Relaxed structures from a DFT study of Ni on Ga's site at the Ga core of the 30° Shockley partial in GaP (F-43m)

They can include metastable forms and reference structures, such as a clean host or a free molecule. Learned potentials proposed many of the starting structures, and made any amorphous part.

The defect in the dipole's cell (Ga287NiP288, net moment 3 μB), relaxed in r2SCAN:
576
Lattice="20.6184 -18.908 0.9328 19.5518 18.908 -0.8187 0 0 15.4207" pbc="T T T"
P 12.013 9.046 -0.344
Ga 27.623 9.829 -0.275
P 16.534 5.895 -0.175
Ga 25.441 6.671 -0.196
P 18.74 9.033 -0.156
P 25.412 9.029 -0.2
Ga 14.259 9.824 -0.223
Ga 20.968 9.814 -0.15
P 14.285 12.189 -0.198
P 21.07 2.739 -0.067
Ga 16.599 3.538 -0.111
Ga 23.287 3.527 -0.091
P 23.223 5.886 -0.145
Ga 18.766 6.673 -0.143
P 20.969 12.175 -0.117
Ga 16.528 12.97 -0.126
Ga 23.19 12.959 -0.144
P 23.212 15.32 -0.072
Ga 21.18 0.381 0.045
P 16.592 15.332 -0.042
Ga 18.833 16.134 -0.017
P 12.472 -0.442 0.141
Ga 14.627 0.396 0.052
Ga 25.823 -2.758 0.23
Ga 12.494 -2.809 0.278
P 28.166 -6.671 0.388
P 30.425 -3.45 0.388
Ga 10.317 -6.06 0.452
Ga 30.406 -5.836 0.481
P 10.347 -3.744 0.457
P 8.07 -6.737 0.571
Ga 5.863 -2.788 0.689
Ga 32.694 -2.701 0.826
P 5.907 -0.41 0.824
Ga 3.758 0.428 0.929
P 39.644 -0.405 1.06
Ga 37.44 0.398 1.117
P 32.87 -0.354 1.227
P 4.058 2.777 1.154
Ga 6.327 3.546 1.219
P 6.382 5.907 1.319
Ga 33.167 3.604 1.441
P 33.204 5.954 1.476
Ga 8.636 6.663 1.5
P 9.214 -0.601 1.616
P 10.985 2.698 1.625
P 30.955 2.886 1.608
Ga 28.76 6.728 1.61
P 28.746 9.075 1.632
Ga 10.892 9.86 1.559
Ga 13.213 3.531 1.733
P 13.161 5.892 1.658
P 26.56 5.9 1.723
Ga 15.401 6.677 1.738
P 15.385 9.039 1.717
Ga 24.301 9.811 1.736
P 17.724 2.744 1.84
P 24.406 2.744 1.839
Ga 19.948 3.528 1.85
Ga 26.615 3.537 1.776
P 19.885 5.887 1.792
Ga 22.109 6.669 1.783
P 22.08 9.029 1.773
Ga 17.622 9.82 1.769
P 17.637 12.182 1.804
P 24.295 12.169 1.766
Ga 19.867 12.969 1.821
P 28.887 -0.392 1.883
Ga 24.534 0.384 1.937
P 19.918 15.331 1.902
Ga 22.145 16.132 1.884
P 15.65 -0.401 2.033
P 22.322 -0.409 1.972
Ga 11.305 0.374 1.995
Ga 17.862 0.388 1.99
P 18.012 -16.14 2.121
Ga 20.233 -15.339 2.087
P 22.502 -9.8 2.118
P 20.237 -3.559 2.1
Ga 15.779 -2.76 2.132
Ga 22.457 -2.766 2.108
P 20.297 -12.977 2.162
Ga 15.868 -12.18 2.22
Ga 22.519 -12.167 2.161
P 15.883 -9.825 2.239
Ga 24.754 -9.057 2.235
Ga 18.114 -9.048 2.183
P 18.072 -6.689 2.185
P 24.773 -6.694 2.217
Ga 20.303 -5.927 2.153
P 13.573 -3.562 2.223
P 26.971 -3.539 2.198
Ga 29.204 -2.711 2.239
Ga 30.941 0.628 2.241
Ga 13.614 -5.922 2.263
Ga 27.01 -5.901 2.288
Ga 9.191 -2.89 2.309
P 29.276 -9.864 2.392
Ga 11.422 -9.076 2.372
P 11.406 -6.725 2.4
P 31.532 -6.667 2.443
Ga 6.957 -5.96 2.512
P 6.975 -3.607 2.563
Ga 7.214 0.393 2.631
Ga 33.785 -5.911 2.652
P 33.839 -3.548 2.735
Ga 36.104 -2.776 2.826
P 2.733 -0.406 2.861
Ga 0.535 0.406 2.917
P 36.339 -0.417 3.027
Ga 34.146 0.363 3.125
P 7.498 2.712 3.134
P 34.25 2.754 3.326
Ga 32.1 6.721 3.424
Ga 9.778 3.447 3.478
Ga 29.888 3.696 3.548
P 9.773 5.837 3.459
P 29.86 6.019 3.539
P 12.013 9.044 3.513
Ga 12.012 6.664 3.561
Ga 14.257 9.828 3.633
Ga 27.634 9.834 3.577
P 14.35 2.742 3.703
P 27.728 2.756 3.697
Ga 16.588 3.528 3.748
P 16.528 5.888 3.682
P 23.23 5.889 3.708
Ga 18.762 6.671 3.713
Ga 25.448 6.68 3.656
P 18.741 9.032 3.699
P 25.418 9.039 3.653
Ga 20.97 9.817 3.705
P 14.278 12.195 3.66
P 20.98 12.181 3.737
Ga 16.52 12.971 3.734
Ga 23.205 12.969 3.71
Ga 27.802 0.373 3.826
P 21.075 2.741 3.786
Ga 23.29 3.528 3.761
P 16.576 15.333 3.823
P 23.257 15.335 3.78
Ga 18.814 16.132 3.843
P 19.005 -0.41 3.907
P 25.605 -0.406 3.903
Ga 14.475 0.391 3.931
Ga 21.21 0.383 3.89
P 21.331 -16.134 4.01
Ga 23.566 -15.33 4.015
Ga 19.118 -2.771 4.022
P 12.231 -0.418 4.04
Ga 16.904 -15.347 4.065
P 16.963 -12.983 4.133
P 23.634 -12.965 4.097
Ga 19.185 -12.193 4.097
P 19.202 -9.832 4.123
Ga 21.432 -9.053 4.096
P 21.411 -6.692 4.104
Ga 16.958 -5.91 4.114
Ga 23.641 -5.911 4.13
P 16.902 -3.552 4.055
P 23.587 -3.552 4.059
Ga 12.441 -2.772 4.138
Ga 25.816 -2.757 4.092
Ga 25.879 -12.195 4.167
P 25.903 -9.83 4.18
Ga 14.769 -9.051 4.181
P 14.741 -6.697 4.174
P 28.169 -6.667 4.242
P 30.44 -3.446 4.238
P 12.554 -9.844 4.265
Ga 28.151 -9.044 4.289
Ga 10.262 -5.902 4.315
Ga 30.411 -5.833 4.333
P 10.222 -3.51 4.327
P 8.062 -6.719 4.427
Ga 5.935 -2.788 4.538
P 6.186 -0.419 4.633
Ga 32.731 -2.733 4.668
Ga 3.939 0.403 4.749
Ga 31.01 0.624 4.722
P 39.581 -0.406 4.932
Ga 37.38 0.399 5.002
P 4.086 2.768 4.996
P 33.061 -0.412 5.073
Ga 6.344 3.535 5.058
P 6.391 5.902 5.161
Ga 33.187 3.609 5.277
P 33.21 5.957 5.333
Ga 8.641 6.665 5.347
P 30.99 2.87 5.425
Ga 10.89 9.863 5.412
P 10.941 2.674 5.505
P 13.149 5.876 5.518
Ga 28.756 6.736 5.49
P 28.745 9.08 5.494
Ga 13.192 3.507 5.598
Ga 26.607 3.542 5.612
P 19.886 5.887 5.646
P 26.556 5.904 5.578
Ga 15.392 6.668 5.594
Ga 22.111 6.668 5.636
P 15.381 9.032 5.571
P 22.079 9.027 5.628
Ga 17.62 9.816 5.623
Ga 24.3 9.806 5.592
P 24.29 12.163 5.626
P 29.065 -0.342 5.728
P 17.73 2.744 5.691
P 24.399 2.745 5.695
Ga 19.953 3.528 5.702
P 17.639 12.178 5.655
Ga 19.87 12.969 5.672
P 19.925 15.332 5.747
Ga 22.152 16.138 5.724
P 15.672 -0.407 5.829
P 22.301 -0.408 5.844
Ga 17.878 0.387 5.81
Ga 24.504 0.385 5.817
Ga 20.223 -15.339 5.947
P 17.998 -16.14 5.98
P 20.291 -12.979 6.02
Ga 22.521 -12.186 6.029
P 22.548 -9.826 6.048
P 18.067 -6.686 6.047
Ga 20.291 -5.907 6.027
P 13.577 -3.568 6.044
P 20.231 -3.549 5.967
Ga 15.782 -2.765 5.971
Ga 22.454 -2.764 5.968
Ga 11.175 0.365 6.045
Ga 15.871 -12.18 6.075
P 15.873 -9.824 6.105
Ga 18.093 -9.044 6.058
Ga 24.784 -9.046 6.101
P 24.784 -6.682 6.074
Ga 13.619 -5.927 6.103
Ga 27.022 -5.886 6.143
P 26.995 -3.519 6.05
Ga 29.233 -2.679 6.087
P 29.275 -9.863 6.243
Ga 11.424 -9.079 6.193
P 11.409 -6.73 6.191
P 31.529 -6.665 6.299
Ga 6.951 -5.971 6.379
Ga 9.158 -2.887 6.377
Ga 33.78 -5.908 6.517
P 6.95 -3.623 6.457
P 33.826 -3.545 6.614
Ga 36.087 -2.765 6.694
P 2.766 -0.398 6.651
Ga 0.561 0.405 6.724
Ga 7.082 0.411 6.685
P 36.27 -0.402 6.925
Ga 34.059 0.421 7.048
P 7.458 2.741 7.011
P 9.155 -0.594 7.063
P 34.237 2.786 7.192
Ga 9.754 3.467 7.347
P 9.763 5.85 7.317
Ga 32.09 6.726 7.279
Ga 29.894 3.591 7.383
P 29.875 5.95 7.385
Ga 12.007 6.668 7.417
P 12.01 9.046 7.367
Ga 27.624 9.829 7.435
P 27.71 2.772 7.542
P 16.534 5.895 7.536
Ga 25.441 6.671 7.514
P 25.413 9.029 7.51
Ga 14.257 9.824 7.488
P 14.285 12.19 7.513
Ga 27.879 0.419 7.619
P 14.373 2.741 7.555
P 21.07 2.741 7.644
Ga 16.599 3.537 7.599
Ga 23.288 3.528 7.619
P 23.223 5.887 7.566
Ga 18.766 6.674 7.567
P 18.74 9.033 7.554
Ga 20.968 9.814 7.56
P 20.969 12.175 7.594
Ga 16.528 12.971 7.585
Ga 23.189 12.959 7.566
P 23.212 15.32 7.639
P 25.665 -0.394 7.73
P 16.592 15.332 7.668
Ga 18.833 16.134 7.693
P 18.965 -0.402 7.773
Ga 14.627 0.396 7.763
Ga 21.18 0.382 7.755
P 21.34 -16.137 7.856
Ga 16.904 -15.344 7.928
Ga 23.577 -15.339 7.865
P 16.885 -3.545 7.914
P 23.596 -3.544 7.912
Ga 19.103 -2.76 7.882
Ga 25.827 -2.748 7.94
P 12.472 -0.442 7.851
P 16.963 -12.98 7.991
P 23.641 -12.978 7.951
Ga 19.185 -12.194 7.958
Ga 25.886 -12.207 8.017
P 19.203 -9.832 7.983
P 25.913 -9.838 8.04
Ga 14.751 -9.049 8.041
Ga 21.428 -9.046 7.983
P 14.725 -6.691 8.033
P 21.416 -6.687 7.963
Ga 16.945 -5.905 7.973
Ga 23.648 -5.905 7.986
Ga 12.495 -2.809 7.988
P 12.53 -9.825 8.123
Ga 28.155 -9.049 8.147
P 28.167 -6.67 8.099
P 30.426 -3.449 8.099
Ga 10.318 -6.06 8.162
Ga 30.407 -5.836 8.191
P 10.347 -3.744 8.167
P 8.071 -6.737 8.282
Ga 5.863 -2.788 8.399
Ga 32.694 -2.701 8.536
P 5.906 -0.409 8.534
Ga 3.758 0.429 8.64
P 39.644 -0.405 8.77
Ga 37.44 0.397 8.828
P 32.869 -0.355 8.938
P 4.056 2.78 8.868
Ga 6.326 3.546 8.93
P 6.381 5.908 9.03
Ga 33.166 3.603 9.152
P 33.202 5.953 9.187
Ga 8.635 6.664 9.211
P 9.214 -0.602 9.327
P 10.984 2.698 9.335
P 30.954 2.886 9.319
Ga 28.761 6.728 9.321
P 28.747 9.075 9.343
Ga 10.889 9.86 9.271
Ga 13.213 3.531 9.443
P 13.161 5.892 9.368
P 26.561 5.901 9.434
Ga 15.401 6.677 9.449
P 15.385 9.039 9.427
Ga 24.302 9.811 9.447
P 24.407 2.745 9.55
Ga 26.616 3.538 9.487
P 19.885 5.887 9.503
Ga 22.109 6.669 9.494
P 22.08 9.029 9.484
Ga 17.621 9.82 9.48
P 17.636 12.182 9.514
P 24.295 12.169 9.476
Ga 19.867 12.969 9.532
P 28.887 -0.392 9.593
Ga 24.535 0.386 9.647
P 17.724 2.744 9.551
Ga 19.949 3.529 9.56
P 19.918 15.331 9.613
Ga 22.144 16.131 9.595
P 15.65 -0.401 9.743
P 22.323 -0.405 9.683
Ga 11.305 0.374 9.705
Ga 17.862 0.389 9.702
P 18.012 -16.142 9.831
Ga 20.233 -15.342 9.799
P 20.234 -3.547 9.818
Ga 15.779 -2.76 9.844
Ga 22.458 -2.762 9.82
P 20.296 -12.982 9.875
Ga 15.865 -12.182 9.933
Ga 22.526 -12.194 9.887
P 22.547 -9.833 9.922
Ga 18.093 -9.045 9.916
P 18.069 -6.687 9.899
P 24.776 -6.69 9.931
Ga 20.292 -5.906 9.885
P 13.574 -3.562 9.933
P 26.973 -3.537 9.909
Ga 29.205 -2.71 9.949
P 15.872 -9.826 9.956
Ga 24.782 -9.053 9.958
Ga 13.615 -5.922 9.975
Ga 27.012 -5.898 10
Ga 9.191 -2.89 10.019
Ga 30.941 0.627 9.951
P 29.271 -9.863 10.106
Ga 11.425 -9.075 10.084
P 11.406 -6.725 10.11
P 31.532 -6.667 10.154
Ga 6.957 -5.96 10.222
P 6.975 -3.608 10.273
Ga 7.214 0.393 10.341
Ga 33.784 -5.911 10.363
P 33.839 -3.549 10.446
Ga 36.104 -2.777 10.537
P 2.733 -0.407 10.572
Ga 0.535 0.405 10.629
P 36.339 -0.418 10.738
Ga 34.146 0.363 10.836
P 7.498 2.712 10.844
P 34.25 2.754 11.036
Ga 32.1 6.721 11.136
Ga 9.778 3.447 11.188
P 9.773 5.836 11.169
P 29.861 6.02 11.25
P 12.013 9.043 11.223
Ga 29.888 3.696 11.259
Ga 12.012 6.664 11.271
Ga 14.256 9.827 11.344
Ga 27.634 9.834 11.288
P 14.35 2.742 11.413
P 27.728 2.757 11.407
P 16.528 5.888 11.392
P 23.23 5.889 11.419
Ga 18.762 6.671 11.423
Ga 25.448 6.68 11.367
P 18.741 9.032 11.409
P 25.418 9.039 11.364
Ga 20.97 9.817 11.415
P 14.277 12.195 11.371
P 20.98 12.18 11.448
Ga 16.52 12.971 11.444
Ga 23.205 12.969 11.421
Ga 27.802 0.373 11.536
P 21.075 2.742 11.496
Ga 16.588 3.528 11.459
Ga 23.29 3.529 11.472
P 16.575 15.332 11.533
P 23.257 15.335 11.491
P 19.004 -0.407 11.622
P 25.605 -0.406 11.614
Ga 14.475 0.391 11.642
Ga 21.21 0.384 11.601
Ga 18.814 16.131 11.553
P 21.332 -16.135 11.722
Ga 23.567 -15.331 11.737
Ga 19.117 -2.767 11.739
P 12.231 -0.418 11.75
Ga 16.904 -15.347 11.776
P 16.964 -12.983 11.844
P 23.634 -12.967 11.824
Ga 19.186 -12.193 11.813
P 19.203 -9.832 11.842
P 21.411 -6.692 11.823
Ga 16.958 -5.909 11.83
Ga 23.64 -5.911 11.845
P 16.903 -3.551 11.768
P 23.587 -3.551 11.77
Ga 12.441 -2.772 11.848
Ga 25.816 -2.757 11.803
Ga 25.878 -12.196 11.882
P 25.901 -9.831 11.906
Ga 14.771 -9.05 11.899
Ga 21.432 -9.053 11.866
P 14.742 -6.697 11.887
P 30.44 -3.446 11.949
P 12.555 -9.844 11.981
Ga 28.149 -9.044 12.009
P 28.169 -6.667 11.954
Ga 10.262 -5.902 12.026
Ga 30.411 -5.834 12.044
P 10.222 -3.51 12.038
P 8.062 -6.719 12.137
Ga 5.936 -2.788 12.248
P 6.187 -0.42 12.344
Ga 32.731 -2.733 12.379
Ga 31.01 0.624 12.433
Ga 3.94 0.4 12.461
P 39.58 -0.407 12.643
Ga 37.38 0.4 12.712
P 4.089 2.763 12.711
P 33.061 -0.412 12.784
Ga 6.346 3.534 12.77
P 6.392 5.9 12.873
Ga 33.188 3.609 12.987
P 33.212 5.957 13.044
P 30.991 2.87 13.136
Ga 8.641 6.663 13.058
Ga 10.891 9.862 13.124
P 10.942 2.673 13.215
P 13.149 5.876 13.228
Ga 28.756 6.736 13.2
P 28.744 9.081 13.205
Ga 13.193 3.507 13.308
Ga 26.607 3.541 13.323
P 26.556 5.904 13.289
Ga 15.393 6.667 13.304
Ga 22.11 6.668 13.346
P 15.382 9.032 13.281
P 22.079 9.026 13.339
Ga 17.62 9.815 13.334
Ga 24.3 9.806 13.302
P 24.29 12.163 13.337
P 29.065 -0.342 13.438
P 17.729 2.745 13.402
P 24.399 2.744 13.406
Ga 19.952 3.528 13.413
P 19.886 5.887 13.356
P 17.639 12.178 13.365
Ga 19.87 12.969 13.382
Ga 22.151 16.137 13.434
P 15.671 -0.406 13.54
Ga 17.877 0.389 13.522
Ga 24.503 0.384 13.527
P 19.925 15.331 13.457
P 22.3 -0.41 13.554
P 17.999 -16.139 13.69
Ga 20.223 -15.337 13.659
P 20.294 -12.975 13.734
P 20.233 -3.558 13.683
Ga 15.781 -2.764 13.683
Ga 22.452 -2.767 13.68
Ga 15.873 -12.178 13.788
Ga 22.516 -12.159 13.753
P 15.885 -9.823 13.822
Ga 18.116 -9.047 13.79
Ga 24.756 -9.048 13.826
P 18.071 -6.689 13.761
P 24.781 -6.684 13.787
Ga 13.619 -5.926 13.815
Ga 20.301 -5.925 13.76
P 13.577 -3.567 13.754
P 26.994 -3.521 13.761
Ga 29.233 -2.679 13.798
Ga 11.175 0.365 13.755
P 22.501 -9.794 13.851
Ga 11.423 -9.079 13.905
P 11.409 -6.73 13.901
Ga 27.02 -5.888 13.855
P 29.277 -9.864 13.956
P 31.529 -6.666 14.01
Ga 6.951 -5.971 14.089
Ga 9.158 -2.887 14.087
Ga 33.78 -5.909 14.228
P 6.95 -3.624 14.167
P 33.826 -3.545 14.324
Ga 36.087 -2.766 14.404
P 2.765 -0.399 14.361
Ga 0.561 0.406 14.435
Ga 7.083 0.411 14.396
P 36.27 -0.401 14.635
P 7.46 2.74 14.722
P 9.156 -0.595 14.773
Ga 34.061 0.423 14.758
P 34.241 2.79 14.903
P 9.764 5.849 15.027
Ga 32.091 6.726 14.989
Ga 9.755 3.466 15.057
Ga 29.893 3.59 15.093
P 29.875 5.95 15.096
Ga 12.008 6.668 15.127
Ga 27.877 0.415 15.33
P 14.373 2.741 15.266
P 27.709 2.77 15.253
P 25.661 -0.401 15.441
P 18.965 -0.404 15.483
P 21.34 -16.136 15.567
Ga 16.91 -15.337 15.638
Ga 23.577 -15.337 15.574
P 23.588 -3.558 15.622
P 16.885 -3.546 15.624
Ga 19.104 -2.763 15.592
P 16.972 -12.97 15.701
P 23.641 -12.976 15.662
Ga 19.197 -12.165 15.668
Ga 25.884 -12.205 15.728
P 19.298 -9.799 15.694
Ni 21.427 -9.045 15.695
P 21.416 -6.786 15.672
P 14.726 -6.691 15.744
Ga 16.947 -5.906 15.683
Ga 23.626 -5.928 15.697
P 12.531 -9.825 15.834
P 25.91 -9.837 15.751
Ga 14.754 -9.049 15.751
Ga 28.153 -9.05 15.858
